Compound, Space group, System, Functional, Effective mass of electrons [m_e]
ordered Sn0.25Ge0.75Cl2, P-6m2, -, rev-vdW-DF2, 1.42
F2Ge, P212121, "biaxial ε∥ = +1%, (100) plane", PBE, 1.17